Computed values

Calculations on a 2D form of HfZrS4 (+1.5% biaxial strain in its plane) with r2SCAN meta-GGA yield a computed band gap of 1.74 eV.